DFT results

formula  space group  case  method  remark  result
Y5C  R-3m  N substituting for C, 1 in 4  MACE-MPA-0 (machine-learned potential)  -  energy of substitution -2.63 eV
CsO3Br  R3m  (11-20) surface, 16.1 Å film  MS1  -  ionisation energy 6.58 eV
ordered YSc₂Al₁.₅In₀.₅N₅  C2/m  -  HSE06  doubtful: it includes the strain energy of another functional's geometry  enthalpy of mixing ΔH_mix from the C2/m end members YSc₂In₂N₅ and YSc₂Al₂N₅ 9.292 meV atom⁻¹
HfTiSnS₆  P1  -  rev-vdW-DF2  -  unit-cell parameter a 3.575 Å; b 6.821 Å; lattice constant c 8.642 Å; volumetric mass density 4.549 g/cc; average nearest-neighbour interatomic distance 2.478 Å; average distance between Hf and its 6 nearest neighbours 2.546 Å
La₂Ga₂Sn  P4/mbm  La_Ga⁰, 30-atom cell  HSE06  -  near-Fermi-level density of states (DOS, window half-width ≈ 0.4 eV) 0.478 states/eV per atom
Sn2GeTe4  P-1  Bi substituting for Sn, 1 in 10  SOGGA  doubtful: it includes the strain energy of another functional's geometry  energy of substitution 0.20 eV
Bi₅SbSe₂Te₇  P1  Biᵢ⁰, 30-atom cell  r2SCAN+D3(BJ)  -  maximum change in position of a host atom 1.066 Å
NaCl-type plutonium monoantimonide  -  (110) surface plane, 10.9 Å film  BLYP  doubtful: it includes the strain energy of another functional's geometry  surface energy σ 0.73 J/m²
BaMg₂Au  Cmcm  -  PET-OMAD-S (machine-learned potential)  without LO-TO splitting  highest Γ-point phonon frequency 229 cm^-1
ordered Mg₀.₄Cd₀.₂Zn₀.₄Se  P1  V_Mg⁰ (site 2 of 2), 30-atom cell, from the pure elements  HSE06  doubtful: it includes the strain energy of another functional's geometry  E_form 5.83 eV
NiAg8  I4/mmm  (110) surface, 18.0 Å film  EAM (force field)  -  surface energy σ 0.95 J/m²
Li₃AlGa₂O₆  C2/m  V_Li⁰ (site 2 of 2), 36-atom cell  LDA  -  total magnetization of the cell 0.967 μB; maximum spin magnetic moment on a single atom 0.110 μB